Calculated properties

When the neutral yttrium vacancy in AsPt₅Y [#123] (28 atoms per supercell, pure elements as reference) is calculated with PET-OMAD-S (machine-learned potential), the defect formation energy is 5.47 eV. When a neutral ruthenium antisite on the tungsten site in Mo₂Ru₅W [#42] (32 atoms per supercell, pure elements as reference) is calculated with GAM (remark: doubtful: it includes the strain energy of another functional's geometry), the defect formation energy is 0.09 eV. We ran PET-OMat-S (machine-learned potential) on a neutral Nb-on-Fe antisite in Nb2FePtSn2 [I-42d] (24-atom cell, from the pure elements) and found that its defect formation energy is 3.23 eV. When the neutral titanium vacancy in ordered Zr₀.₅Ti₀.₅SiSe [#99] (48 atoms per supercell, pure elements as reference) is calculated with DFT-r2SCAN (remark: doubtful), the defect formation energy is 3.99 eV. We ran DFT (LDA) on the neutral lithium vacancy in antifluorite Li₂S [#225] (sulfur-rich, 48 atoms/cell) (remark: doubtful: it includes the strain energy of another functional's geometry) and found that its defect formation energy is 1.33 eV. When the neutral nickel vacancy (site 2 of 4) in Ni₉Si₂Ti [#123] (48 atoms per supercell, pure elements as reference) is calculated with DFT (LDA) (remark: doubtful: it includes the strain energy of another functional's geometry), the defect formation energy is 1.94 eV. When a neutral O vacancy (6-fold site) in LiBa4Ta3O12 [Im-3m] (40-atom cell, from the pure elements) is calculated with SevenNet-0 (machine-learned potential), the defect formation energy is 5.67 eV. We ran DFT (LDA) on the neutral molybdenum vacancy in Ge₄MoTi [#12] (36 atoms per supercell, pure elements as reference) (remark: doubtful: it includes the strain energy of another functional's geometry) and found that its defect formation energy is 2.93 eV. When a neutral rhodium antisite on the gold site (5-fold site) in Au₃La₂RhZn₄ [#115] (30 atoms per supercell, pure elements as reference) is calculated with DFT-r2SCAN, the defect formation energy is 0.07 eV. We ran PET-OMAD-S (machine-learned potential) on the neutral niobium vacancy (3-fold site) in CNb₆P₂ [#12] (27 atoms per supercell, pure elements as reference) and found that its defect formation energy is 2.70 eV. When the neutral cadmium vacancy (site 3 of 4) in ordered Cd₀.₈₇₅Zn₀.₁₂₅S [#44] (32 atoms per supercell, pure elements as reference) is calculated with DFT-r2SCAN, the defect formation energy is 3.23 eV. When a neutral Mn vacancy in Cs2MnSe2 [Ibam] (30-atom cell, from the pure elements) is calculated with DFT-PBEsol (remark: not the ground state), the defect formation energy is 0.92 eV. When a neutral vanadium antisite on the gold site in Ag₂AuS₄V [#121] (32 atoms per supercell, pure elements as reference) is calculated with SCAN (remark: doubtful: it includes the strain energy of another functional's geometry), the defect formation energy is -1.94 eV. When a neutral Zr-on-Ti antisite (site 1 of 2) in ZrTi4N2 [R-3m] (28-atom cell, from the pure elements) is calculated with MS-B86bl (remark: doubtful: it includes the strain energy of another functional's geometry), the defect formation energy is 0.33 eV. When a neutral mercury antisite on the palladium site (next to 6 Hg and 3 La) in HgLaPd [#157] (27 atoms per supercell, pure elements as reference) is calculated with DFT-HSE06 (remark: doubtful: it includes the strain energy of another functional's geometry), the defect formation energy is 0.88 eV. We ran DFT-PBEsol on the neutral silicon vacancy (site 11 of 14) in ordered Sn₀.₀₆₂₅Ge₀.₀₆₂₅Si₀.₈₇₅ [#1] (48 atoms per supercell, pure elements as reference) (remark: doubtful) and found that its defect formation energy is 3.19 eV. When a neutral O vacancy (next to 2 Ga and 1 Ge) in Sc2Ga2GeO8 [C2/m] (26-atom cell, from the pure elements) is calculated with DFT-r2SCAN, the defect formation energy is 5.60 eV. When a neutral indium interstitial in Al₄Au₃Ca₂In [#115] (30 atoms per supercell, pure elements as reference) is calculated with BEEF-vdW (remark: doubtful: it includes the strain energy of another functional's geometry), the defect formation energy is 1.98 eV. When the neutral aluminum vacancy in AlCl₄Cs [#62] (24 atoms per supercell, pure elements as reference) is calculated with DFT (LDA) (remark: doubtful: it includes the strain energy of another functional's geometry), the defect formation energy is 7.69 eV. We ran r²SCAN+SOC on a neutral Pd interstitial in La2Pd6Sn [P-3] (27-atom cell, from the pure elements) (remark: doubtful: it includes the strain energy of another functional's geometry) and found that its defect formation energy is 0.94 eV. When a neutral aluminum interstitial in Al₂Ge₂Yb [#164] (30 atoms per supercell, pure elements as reference) is calculated with DFT-PBEsol, the defect formation energy is 1.28 eV. When a neutral Bi interstitial in Mg2RhBiO6 [R3] (40-atom cell, from the pure elements) is calculated with SevenNet-0+D3(BJ) (machine-learned potential), the defect formation energy is -0.68 eV. When neutral oxygen in an interstitial position in CuZn₁₅ [#187] (zinc-rich, 48 atoms/cell) is calculated with WC (remark: doubtful: it includes the strain energy of another functional's geometry), the defect formation energy is -1.67 eV. When neutral carbon in an interstitial position in AgCuZr [#187] (36 atoms per supercell, pure elements as reference) is calculated with PET-OMat-S (machine-learned potential), the defect formation energy is 1.35 eV. We ran DFT-r2SCAN on neutral hydrogen in an interstitial position in F₆HgMn [#148] (32 atoms per supercell, pure elements as reference) and found that its defect formation energy is -0.58 eV. We ran DFT-r2SCAN on neutral oxygen in an interstitial position in CCr₂LaSi₂ [#123] (24 atoms per supercell, pure elements as reference) (remark: doubtful: the cells may be in different spin or electronic states, so their differences needn't come from the stated change) and found that its defect formation energy is -3.05 eV. We ran DFT-HSE06 on a neutral Ru vacancy in Sc4RuIr3 [I4/mmm] (32-atom cell, from the pure elements) (remark: doubtful: it includes the strain energy of another functional's geometry) and found that its defect formation energy is 1.74 eV. We ran DFT-PBEsol on neutral helium in an interstitial position in Al₂Ti₃W [#123] (24 atoms per supercell, pure elements as reference) and found that its defect formation energy is 3.35 eV. When the neutral ruthenium vacancy (site 2 of 3) in IrRu₇Si₈ [#69] (32 atoms per supercell, pure elements as reference) is calculated with r²SCAN+SOC (remark: doubtful: it includes the strain energy of another functional's geometry), the defect formation energy is 1.55 eV. When the neutral gold vacancy in AuFe₄Ti [#216] (24 atoms per supercell, pure elements as reference) is calculated with DFT-PBEsol (remark: doubtful), the defect formation energy is 3.19 eV. We ran PET-MAD-S 1.6 (machine-learned potential) on a neutral rhodium antisite on the tin site in Rh₄Sc₅Sn [#123] (40 atoms per supercell, pure elements as reference) and found that its defect formation energy is -0.43 eV. When the neutral potassium vacancy in AgKSe [#129] (24 atoms per supercell, pure elements as reference) is calculated with DFT-PBEsol, the defect formation energy is 2.08 eV.